DFT results

- rhombohedral Co3Sn2 in No. 166, +4.5% biaxial strain in the (0001) plane: DFT (PBEsol) DOS near E_F (about ±0.2 eV) 1.225 states/eV per atom, spin polarisation near the Fermi level -41.27 %, largest single-site spin moment (m_max) 0.548 μB, strain energy per atom 51.51 meV/atom, average of the two in-plane principal stresses (tension taken as positive) 11.07 GPa